Simulation summary

Ru(0001), with a quarter layer of O in hcp hollows (2×2), C atom (bonded to 3 H and In; one of 3 alike) of intact adsorbed InMe3, coverage 0.99 per nm² by RPBE ΔSCF on r2SCAN+rVV10 geometries (remark: not checked against measurements; at best metastable, as a reacted form is lower) → ΔE_B(C 1s) relative to gas-phase TMIn (C bound to 3 H and In), with Φ of the adsorbate-free surface added to the adsorbate's E_B -1.71 eV
(101) surface of α-cristobalite SiO2 with a single-silanol density of 4.9 nm⁻², C atom (in C2H6InO3; bonded to 3 H and O) of the adsorbed product of the step O-InMe2* + O3 → O-InMe(OOOMe)* (earlier: InMe3 binds at O-H and loses Me as CH4), adsorbate coverage of 0.61 per nm² by r2SCAN ΔSCF on r2SCAN+rVV10 geometries (remark: not checked against measurements; the product may have lower forms) → C 1s BE shift relative to C coordinated to 3 H and one In in trimethylindium (TMI) vapor 2.72 eV, initial-state part of the C 1s shift (relative to C bonded to 3 H and In in gaseous InMe3) 2.58 eV, final-state (screening) part of the C 1s shift (relative to C bonded to 3 H and In in gaseous InMe3) 0.14 eV
silicon (100) surface (2×1) whose dimers each carry one hydrogen atom and one OH group, with all the groups on the same side of the row, C atom (in C5H2F6O2; bonded to H and 2 C) of reacted hexafluoroacetylacetone (enol) (inserted into a surface Si-Si bond), adsorbate coverage of 0.85 per nm² by r2SCAN ΔSCF on r2SCAN+rVV10 geometries (remark: not checked against measurements; other products may be lower) → C 1s core-level shift relative to C bonded to H and 2 C in gas-phase Hhfac -2.44 eV, initial-state part of the C 1s shift (relative to C bonded to H and 2 C in gaseous Hhfac) -0.72 eV, final-state (screening) part of the C 1s shift (relative to C bonded to H and 2 C in gaseous Hhfac) -1.72 eV
hydroxyl-covered monoclinic HfO2(-111) with OH densities of 2.3 nm⁻² (terminal) and 2.3 nm⁻² (bridging), C atom (in C13H17HfO; bonded to 3 H and C; one of 2 alike) of the adsorbed product of the step O-H* + Hf(MeCp)2Me(OMe) → O-Hf(MeCp)2(OMe)* + CH4, adsorbate coverage of 0.76 per nm² by HSE06 ΔSCF on r2SCAN+rVV10 geometries (remark: not checked against measurements; the product may have lower forms) → core-level C 1s binding-energy shift (relative to C bonded to 3 H and C in gaseous Hf(MeCp)2Me(OMe)) -0.16 eV
amorphous Al2O3 with 7.2 OH per nm², C atom (in CH3; bonded to 3 H, and to Al of the surface) of reacted AlMe3 (split into C2H6Al (on O) and CH3 (on Al)), coverage 0.90 per nm² by PBEsol ΔSCF on r2SCAN+rVV10 geometries (remark: not checked against measurements; one small patch, and a learned potential made the glass; the surface is metastable, as it has a lower form; other products may be lower) → shift in C 1s binding energy from that of C bonded to 3 H and Al in gaseous trimethylaluminum (TMA) -1.81 eV
0.5 ML O(3-fold hollow)/Mo(110)-(2×1), C atom (bonded to O and Ru) of intact adsorbed tricarbonyl(2,3-dimethylbutadiene)ruthenium, adsorbate coverage of 0.89 per nm² by r2SCAN ΔSCF on r2SCAN+rVV10 geometries (remark: not checked against measurements; at best metastable, as a reacted form is lower) → chemical shift ΔE_b of the C 1s photoelectron line, aligned to vacuum by adding the pre-adsorption work function and referred to C attached to O and Ru in gas-phase Ru(dmbd)(CO)3 -1.37 eV, initial-state part of the C 1s shift (relative to C bonded to O and Ru in gaseous Ru(dmbd)(CO)3, after adding the adsorbate-free surface's work function) 0.94 eV, final-state (screening) part of the C 1s shift (relative to C bonded to O and Ru in gaseous Ru(dmbd)(CO)3, after adding the adsorbate-free surface's work function) -2.31 eV
clean RuAl(110) surface, C atom (in C8H12Pt; bonded to 3 C) of reacted Pt(MeCp)Me3 (split into C8H12Pt (on Al and Ru), CH3 (on Al and Ru) and H (on Ru)), adsorbate coverage of 1.00 per nm² by PBEsol ΔSCF on r2SCAN+rVV10 geometries (remark: not checked against measurements; other products may be lower) → core-level C 1s binding-energy shift (relative to C bonded to 3 C and Pt in gaseous Pt(MeCp)Me3, after adding the adsorbate-free surface's work function) -1.84 eV
Ir(111)-(2×2)-O (θ = 1/4, fcc sites), C atom (bonded to H, 2 C and Ru; one of 9 alike) of intact adsorbed RuCp2, adsorbate coverage of 0.98 per nm² by r2SCAN ΔSCF on r2SCAN+rVV10 geometries (remark: not checked against measurements; partly dissociated, with a bond stretched by over 18%; the hole is probably overscreened in this small cell) → binding-energy shift ΔE_B of the C 1s level from that of C bound to H, 2 C and Ru in gaseous Cp2Ru after addition of the adsorbate-free surface's work function φ 0.80 eV, final-state (screening) part of the C 1s shift (relative to C bonded to H, 2 C and Ru in gaseous RuCp2, after adding the adsorbate-free surface's work function) -1.45 eV